Simulation summary

intermetallic Mo2RuNi, film, in (100) orientation,, t_film ≈ 8 Å, surface ∥ parent {110}_tet, Pt replacing the outermost Ni
functional: PBEsol
average nearest-neighbour interatomic distance: 2.595 Å
separation of the outermost nuclei along the surface normal: 5.728 Å
nearest-neighbour distance from a substitution site to the rest of the slab: 2.664 Å

intermetallic Cu3Sn, film, in (111) orientation,, approx. thickness 9 Å, In instead of the outermost Sn
functional: PBEsol
average nearest-neighbour interatomic distance: 2.594 Å
separation of the outermost nuclei along the surface normal: 7.186 Å
nearest-neighbour distance from a substitution site to the rest of the slab: 2.729 Å

TaSi2C3 in I-4m2, (100) surface, thickness t = 9.5 Å
functional: r2SCAN
average nearest-neighbour interatomic distance: 1.896 Å
extent of the slab's atomic coordinates along the surface normal: 8.320 Å
minimum interatomic distance: 1.787 Å

lanthanum nickel bismuth antimonide LaNi2BiSb in P4/nmm, (100) surface, thickness t = 4.5 Å
functional: r2SCAN
average nearest-neighbour interatomic distance: 2.584 Å
extent of the slab's atomic coordinates along the surface normal: 3.099 Å
minimum interatomic distance: 2.510 Å

RuCo2Ni2Al5 in Amm2, (010) surface, 8.0 Å film
functional: PBEsol
average nearest-neighbour interatomic distance: 2.441 Å
extent of the slab's atomic coordinates along the surface normal: 6.293 Å
minimum interatomic distance: 2.382 Å

Cu2AsCl in P3m1, (11-20) surface, thickness t = 10.0 Å
functional: r2SCAN
average nearest-neighbour interatomic distance: 2.284 Å
extent of the slab's atomic coordinates along the surface normal: 10.72 Å
minimum interatomic distance: 2.153 Å

mercury zinc sulfide HgZn2S3 in P21, (110) surface, thickness t = 3.8 Å
functional: HSE06
average nearest-neighbour interatomic distance: 2.290 Å
extent of the slab's atomic coordinates along the surface normal: 3.127 Å
minimum interatomic distance: 2.255 Å

intermetallic IrCo4Al5 in P4/mmm, (110) surface, thickness t = 8.1 Å
functional: r2SCAN
average nearest-neighbour interatomic distance: 2.426 Å
extent of the slab's atomic coordinates along the surface normal: 6.362 Å
minimum interatomic distance: 2.368 Å

chromium sulfide chloride in P3m1, ultrathin sheet, 2-layer
functional: rVV10
average nearest-neighbour interatomic distance: 2.400 Å
separation of the outermost nuclei along the surface normal: 8.572 Å
mean interlayer distance: 5.809 Å

SnGeTe3 in P-31m, ultrathin sheet, 1-layer-thick film
functional: r²SCAN+rVV10
average nearest-neighbour interatomic distance: 2.645 Å
separation of the outermost nuclei along the surface normal: 3.997 Å
lattice parameter along the a axis: 7.120 Å

intermetallic LaRh4Hg in F-43m
functional: r2SCAN
average nearest-neighbour interatomic distance: 2.810 Å
lattice parameter along the a axis: 7.544 Å
avg. distance from Rh to its 6 NNs: 2.667 Å

MgY2Cu2 in P4/mbm, (100) surface, 11.4 Å film
functional: r2SCAN
average nearest-neighbour interatomic distance: 2.747 Å
extent of the slab's atomic coordinates along the surface normal: 9.947 Å
minimum interatomic distance: 2.569 Å

holmium copper arsenide HoCuAs2 in P4/nmm, (100) surface, thickness t = 3.9 Å
functional: PBEsol
average nearest-neighbour interatomic distance: 2.529 Å
extent of the slab's atomic coordinates along the surface normal: 3.416 Å
minimum interatomic distance: 2.372 Å

titanium vanadium carbide TiV2C2 in R-3m, (11-20) surface, thickness t = 5.9 Å
functional: r2SCAN
average nearest-neighbour interatomic distance: 1.954 Å
extent of the slab's atomic coordinates along the surface normal: 4.484 Å
minimum interatomic distance: 1.874 Å

barium palladium silicide BaPdSi in P213, (001) surface, thickness t = 10.0 Å
functional: r2SCAN
average nearest-neighbour interatomic distance: 2.609 Å
extent of the slab's atomic coordinates along the surface normal: 8.599 Å
minimum interatomic distance: 2.315 Å

SnGe4Se2Te3 in R3m, (11-20) surface, thickness t = 4.1 Å
functional: HSE06
average nearest-neighbour interatomic distance: 2.681 Å
extent of the slab's atomic coordinates along the surface normal: 2.139 Å
minimum interatomic distance: 2.522 Å